Simulation summary

Task: estimate the PBEsol+D3(BJ) result for Cu2GeSSe2 [Cmc2_1].
Answer: median energy of optical transitions 2.221 eV

Q: What does WC give for CdLaCsS3 [Cmcm]?
A: The median energy of optical transitions is 5.573 eV.

Q: What does DD-r²SCANH give for SrCaTi2O6 [P4/mmm] (2 + 2 superlattice)?
A: The median energy of optical transitions is 8.197 eV.

Q: What does DD-PBE0 give for CsCN [R3m]?
A: The median energy of optical transitions is 15.21 eV.

Task: estimate the r²SCAN result for chalcopyrite CuBSe2.
Answer: median energy of optical transitions 5.031 eV

Task: estimate the WC result for YSeS [Pmmm] (1 + 1 superlattice).
Answer: median energy of optical transitions 4.615 eV

Task: estimate the DD-RSH-CAM result for ZrHfO4 [I41/a] (remark: doubtful: a label or description may not fit the structure that was computed).
Answer: median energy of optical transitions 11.35 eV

Q: What does GGA-PBEsol give for Ag2SiSSe2 [Cmc2_1]?
A: The median energy of optical transitions is 4.242 eV.

Task: estimate the r²SCAN+rVV10 result for Ga2Se2S [I4_1md].
Answer: median energy of optical transitions 5.961 eV

Q: What does HSE give for ZnCN2 [R-3m]?
A: The median energy of optical transitions is 8.521 eV.

Task: estimate the HSE result for La2S3 [P2_1/m].
Answer: median energy of optical transitions 6.072 eV

Task: estimate the evGW0@r²SCAN result for cubic perovskite AlLaO3.
Answer: median energy of optical transitions 10.93 eV

Task: estimate the MS2 result for AlScCu2O4 [R-3m] (1 + 1 superlattice).
Answer: median energy of optical transitions 4.924 eV

Q: What does mTASK give for lithium niobate-type ZnGeO3?
A: The median energy of optical transitions is 12.16 eV.

Task: estimate the r²SCAN+D3(BJ) result for Mg4CaBaSb4 [Cmmm] (1 + 1 superlattice).
Answer: median energy of optical transitions 3.347 eV

Q: What does mBEEF give for MgSrPF [P4/nmm]?
A: The median energy of optical transitions is 5.479 eV.

Task: estimate the GGA-PBEsol result for PbS2 [Pnnm].
Answer: median energy of optical transitions 3.274 eV

Q: What does SOGGA give for cubic TiSrO3 [Pm-3m]?
A: The median energy of optical transitions is 5.524 eV.

Task: estimate the MS0 result for VGa2PO8 [P-4] (1 + 1 superlattice).
Answer: median energy of optical transitions 8.820 eV

Task: estimate the r²SCAN result for HgZnMg4As4 [P3m1] (2 + 2 superlattice).
Answer: median energy of optical transitions 3.562 eV

Task: estimate the r²SCAN result for TiGeO4 [Cmmm] (1 + 1 superlattice).
Answer: median energy of optical transitions 7.135 eV

Q: What does GGA-PBEsol give for cubic perovskite TaKO3 (remark: doubtful: two programs disagree under PBEsol)?
A: The median energy of optical transitions is 5.993 eV.

Q: What does evGW0@r²SCAN give for cubic perovskite AlYO3?
A: The median energy of optical transitions is 11.13 eV.

Q: What does GGA-PBEsol give for tetragonal TiBaO3 (remark: doubtful: two programs disagree under PBEsol)?
A: The median energy of optical transitions is 6.611 eV.

Q: What does sX-LDA give for Al2SbAs [Cmmm] (1 + 1 superlattice)?
A: The median energy of optical transitions is 4.269 eV.

Q: What does HSE give for GaLaTe2 [Pmn2_1]?
A: The median energy of optical transitions is 3.748 eV.

Q: What does DD-r²SCANH give for ScGaInAlN4 [P1] (2 + 2 superlattice)?
A: The median energy of optical transitions is 8.087 eV.

Task: estimate the MS0 result for CaIrO3-type MgGeO3.
Answer: median energy of optical transitions 11.39 eV

Q: What does r²SCAN+D3(BJ) give for SnGeSe4 [I-4] (1 + 1 superlattice)?
A: The median energy of optical transitions is 4.917 eV.

Q: What does r²SCAN give for SnCdCuAgS4 [I-4]?
A: The median energy of optical transitions is 3.985 eV.

Task: estimate the mBJ result for CuRbC2 [P4_2/mmc].
Answer: median energy of optical transitions 5.508 eV

Task: estimate the rev-vdW-DF2 result for SrCdBiH [P4/nmm].
Answer: median energy of optical transitions 2.634 eV